We ran r²SCAN on a W<sub>In</sub> center in cubic In<sub>2</sub>O<sub>3</sub> (+3 charge state, on the C2 indium site) and found that its smallest eigenvalue of the on-site force-constant matrix of W is 35.0 eV/Å², its intermediate principal on-site spring constant k<sub>mid</sub> of tungsten is 39.8 eV/Å² and its on-site spring constant k<sub>max</sub> of tungsten in the direction of greatest stiffness is 46.2 eV/Å².